free-standing wz-ZnO(0001) (bulk space group P6_3mc, thickness of 6 cation layers), 2×2 cell, with 4 × (NH2⁻ added on the positive face and H⁺ added on the negative face) per 36 Å² cell
functional: r²SCAN+rVV10
remark: not checked against measurements
mean Bader charge of peroxide O bound to no cations (at the polarization's positive face): 0.01 e
mean bond length of peroxide O bound to 1 cation (at the polarization's positive face): 2.17 Å
mean Bader charge of peroxide O bound to 1 cation (at the polarization's positive face): 0.04 e
mean bond length ⟨d⟩ between OH and its 1 cation neighbour on the face with positive bound charge: 1.99 angstrom
mean atoms-in-molecules (AIM) charge of OH linked to 1 cation on the positively poled face: -0.72 e